Calculated properties

## PtCu₄Ni₂ (space group P-1)
LDA (VWN) results
near-Fermi-level density of states (DOS, window half-width ≈ 0.2 eV): 0.731 states/eV per atom